Crystal	Space group	System	Method	Remark	d_NN(Pb–O) at q = -2 [Å]	off-center displacement of Pb (charge state -2) [Å]
ZrSiO4	I41/amd, No. 141	substitutional Pb on the Si site (PbSi)	DD-RSH-CAM	this charge state isn't settled	2.17	0.67